DFT results

Within r2SCAN meta-GGA, orthorhombic Pt3Mo5 (Cmmm) is found to have an imaginary part of the interband dielectric function at 3 eV of 25 and an imaginary part of the interband dielectric function at 5 eV of 11.
HfNiGa2 (I4mm) was studied in r2SCAN meta-GGA, where its imaginary part of the interband dielectric function at 3 eV equals 19 and its imaginary part of the interband dielectric function at 5 eV equals 12.
rhombohedral Al6ZnPdBa2 (R-3m) was studied in r2SCAN meta-GGA, where its imaginary part of the interband dielectric function at 3 eV equals 17 and its imaginary part of the interband dielectric function at 5 eV equals 3.8.
Within r2SCAN meta-GGA, orthorhombic Au2Ca5Ge2 (Cmce) is found to have an imaginary part of the interband dielectric function at 0.5 eV of 52, an imaginary part of the interband dielectric function at 0.75 eV of 29, an imaginary part of the interband dielectric function at 1 eV of 25, an imaginary part of the interband dielectric function at 1.25 eV of 13, an imaginary part of the interband dielectric function at 1.5 eV of 9.4 and an imaginary part of the interband dielectric function at 2 eV of 9.3.
MnRh4AuGa2 (P4/mmm) was studied in r2SCAN meta-GGA, where its imaginary part of the interband dielectric function at 0.5 eV equals 38, its imaginary part of the interband dielectric function at 0.75 eV equals 31, its imaginary part of the interband dielectric function at 1 eV equals 31, its imaginary part of the interband dielectric function at 1.25 eV equals 27, its imaginary part of the interband dielectric function at 1.5 eV equals 24 and its imaginary part of the interband dielectric function at 2 eV equals 21.
Within r2SCAN meta-GGA, orthorhombic Rh2CeSi (Cmcm) is found to have an imaginary part of the interband dielectric function at 0.5 eV of 57, an imaginary part of the interband dielectric function at 0.75 eV of 42, an imaginary part of the interband dielectric function at 1 eV of 32, an imaginary part of the interband dielectric function at 1.25 eV of 31, an imaginary part of the interband dielectric function at 1.5 eV of 26 and an imaginary part of the interband dielectric function at 2 eV of 23.
Within r2SCAN+rVV10, monoclinic AuAgBa4I2 (P2/m) is found to have an imaginary part of the interband dielectric function at 3 eV of 3.7 and an imaginary part of the interband dielectric function at 5 eV of 3.8.
Within r2SCAN meta-GGA, D019 yttrium trialuminide is found to have an imaginary part of the interband dielectric function at 0.5 eV of 48, an imaginary part of the interband dielectric function at 0.75 eV of 26, an imaginary part of the interband dielectric function at 1 eV of 29, an imaginary part of the interband dielectric function at 1.25 eV of 34, an imaginary part of the interband dielectric function at 1.5 eV of 30 and an imaginary part of the interband dielectric function at 2 eV of 28.
hexagonal GaRhMg (P-6m2) was studied in r2SCAN meta-GGA, where its imaginary part of the interband dielectric function at 3 eV equals 13 and its imaginary part of the interband dielectric function at 5 eV equals 7.4.
tetragonal BiPd2Y2 (P4/mbm) was studied in r2SCAN meta-GGA, where its imaginary part of the interband dielectric function at 0.5 eV equals 35, its imaginary part of the interband dielectric function at 0.75 eV equals 22, its imaginary part of the interband dielectric function at 1 eV equals 25, its imaginary part of the interband dielectric function at 1.25 eV equals 29, its imaginary part of the interband dielectric function at 1.5 eV equals 24 and its imaginary part of the interband dielectric function at 2 eV equals 18.
Within r2SCAN meta-GGA, tetragonal Rh2KP2 (I4/mmm) is found to have an imaginary part of the interband dielectric function at 0.5 eV of 5.6, an imaginary part of the interband dielectric function at 0.75 eV of 7.1, an imaginary part of the interband dielectric function at 1 eV of 8.8, an imaginary part of the interband dielectric function at 1.25 eV of 8.7, an imaginary part of the interband dielectric function at 1.5 eV of 7.2 and an imaginary part of the interband dielectric function at 2 eV of 7.6.
monoclinic Al2Zn2Cu5 (C2/m) was studied in r2SCAN meta-GGA, where its imaginary part of the interband dielectric function at 0.5 eV equals 43, its imaginary part of the interband dielectric function at 0.75 eV equals 38, its imaginary part of the interband dielectric function at 1 eV equals 18, its imaginary part of the interband dielectric function at 1.25 eV equals 13, its imaginary part of the interband dielectric function at 1.5 eV equals 11 and its imaginary part of the interband dielectric function at 2 eV equals 17.
Within r2SCAN meta-GGA, tetragonal ZnAgHf (P4/nmm) is found to have an imaginary part of the interband dielectric function at 0.5 eV of 29, an imaginary part of the interband dielectric function at 0.75 eV of 31, an imaginary part of the interband dielectric function at 1 eV of 39, an imaginary part of the interband dielectric function at 1.25 eV of 39, an imaginary part of the interband dielectric function at 1.5 eV of 30 and an imaginary part of the interband dielectric function at 2 eV of 22.
tetragonal InCdBa4 (P4/mmm) was studied in r2SCAN meta-GGA, where its imaginary part of the interband dielectric function at 0.5 eV equals 53, its imaginary part of the interband dielectric function at 0.75 eV equals 32, its imaginary part of the interband dielectric function at 1 eV equals 24, its imaginary part of the interband dielectric function at 1.25 eV equals 18, its imaginary part of the interband dielectric function at 1.5 eV equals 14 and its imaginary part of the interband dielectric function at 2 eV equals 8.4.
Within r2SCAN meta-GGA, monoclinic Zr5MgN6 (C2/m) is found to have an imaginary part of the interband dielectric function at 0.5 eV of 4.6, an imaginary part of the interband dielectric function at 0.75 eV of 22, an imaginary part of the interband dielectric function at 1 eV of 46, an imaginary part of the interband dielectric function at 1.25 eV of 24, an imaginary part of the interband dielectric function at 1.5 eV of 9.4 and an imaginary part of the interband dielectric function at 2 eV of 2.9.
Within r2SCAN meta-GGA, rhombohedral Ag7Cu (R-3m) is found to have an imaginary part of the interband dielectric function at 3 eV of 1.5 and an imaginary part of the interband dielectric function at 5 eV of 4.2.
tetragonal NbCu2Ge (P4/mmm) was studied in r2SCAN meta-GGA, where its imaginary part of the interband dielectric function at 0.5 eV equals 18, its imaginary part of the interband dielectric function at 0.75 eV equals 18, its imaginary part of the interband dielectric function at 1 eV equals 23, its imaginary part of the interband dielectric function at 1.25 eV equals 17, its imaginary part of the interband dielectric function at 1.5 eV equals 14 and its imaginary part of the interband dielectric function at 2 eV equals 17.
Within r2SCAN meta-GGA, monoclinic Zr4CSe5 (C2/m) is found to have an imaginary part of the interband dielectric function at 0.5 eV of 7.3, an imaginary part of the interband dielectric function at 0.75 eV of 1.4, an imaginary part of the interband dielectric function at 1 eV of 2.8, an imaginary part of the interband dielectric function at 1.25 eV of 9.7, an imaginary part of the interband dielectric function at 1.5 eV of 8.8 and an imaginary part of the interband dielectric function at 2 eV of 10.
Within r2SCAN meta-GGA, monoclinic CuMg5 (C2/m) is found to have an imaginary part of the interband dielectric function at 3 eV of 3.1 and an imaginary part of the interband dielectric function at 5 eV of 1.1.
Within r2SCAN meta-GGA, orthorhombic Al7Zn5Ca (Imm2) is found to have an imaginary part of the interband dielectric function at 3 eV of 11 and an imaginary part of the interband dielectric function at 5 eV of 2.5.
Within r2SCAN meta-GGA, La3Zn3Ge2 (Cmcm) is found to have an imaginary part of the interband dielectric function at 3 eV of 12 and an imaginary part of the interband dielectric function at 5 eV of 8.5.
Within r2SCAN meta-GGA, hexagonal Ag3Ca5 (P6_3/mcm) is found to have an imaginary part of the interband dielectric function at 3 eV of 2.2 and an imaginary part of the interband dielectric function at 5 eV of 2.2.
Within r2SCAN meta-GGA, hexagonal Sc6SiBi2 (P-62m) is found to have an imaginary part of the interband dielectric function at 3 eV of 12 and an imaginary part of the interband dielectric function at 5 eV of 12.
Within r2SCAN meta-GGA, orthorhombic In2PtY (Cmcm) is found to have an imaginary part of the interband dielectric function at 3 eV of 12 and an imaginary part of the interband dielectric function at 5 eV of 7.5.
rhombohedral Pd6BP (R-3) was studied in r2SCAN meta-GGA, where its imaginary part of the interband dielectric function at 3 eV equals 10 and its imaginary part of the interband dielectric function at 5 eV equals 8.5.
Within r2SCAN+rVV10, monoclinic WNb2S6 (C2/m) is found to have an imaginary part of the interband dielectric function at 0.5 eV of 13, an imaginary part of the interband dielectric function at 0.75 eV of 8.9, an imaginary part of the interband dielectric function at 1 eV of 8.2, an imaginary part of the interband dielectric function at 1.25 eV of 9.6, an imaginary part of the interband dielectric function at 1.5 eV of 8.5 and an imaginary part of the interband dielectric function at 2 eV of 15.
Within r2SCAN meta-GGA, trigonal Al8Hf3Sc (P3m1) is found to have an imaginary part of the interband dielectric function at 0.5 eV of 55, an imaginary part of the interband dielectric function at 0.75 eV of 50, an imaginary part of the interband dielectric function at 1 eV of 45, an imaginary part of the interband dielectric function at 1.25 eV of 41, an imaginary part of the interband dielectric function at 1.5 eV of 31 and an imaginary part of the interband dielectric function at 2 eV of 26.
tetragonal PdFeTa2 (P4/mmm) was studied in r2SCAN meta-GGA, where its imaginary part of the interband dielectric function at 0.5 eV equals 71, its imaginary part of the interband dielectric function at 0.75 eV equals 64, its imaginary part of the interband dielectric function at 1 eV equals 51, its imaginary part of the interband dielectric function at 1.25 eV equals 44, its imaginary part of the interband dielectric function at 1.5 eV equals 34 and its imaginary part of the interband dielectric function at 2 eV equals 18.
Within r2SCAN meta-GGA, tetragonal Pd15TaMg4 (P4/mmm) is found to have an imaginary part of the interband dielectric function at 0.5 eV of 114, an imaginary part of the interband dielectric function at 0.75 eV of 73, an imaginary part of the interband dielectric function at 1 eV of 30, an imaginary part of the interband dielectric function at 1.25 eV of 22, an imaginary part of the interband dielectric function at 1.5 eV of 23 and an imaginary part of the interband dielectric function at 2 eV of 25.
La6Mg23 (Fm-3m) was studied in r2SCAN meta-GGA, where its imaginary part of the interband dielectric function at 3 eV equals 11 and its imaginary part of the interband dielectric function at 5 eV equals 2.7.
tetragonal AuPdSrGe2 (I-4m2) was studied in r2SCAN meta-GGA, where its imaginary part of the interband dielectric function at 3 eV equals 11 and its imaginary part of the interband dielectric function at 5 eV equals 5.8.
Within r2SCAN meta-GGA, VFeCoIr (Pmmm) is found to have an imaginary part of the interband dielectric function at 3 eV of 24 and an imaginary part of the interband dielectric function at 5 eV of 7.8.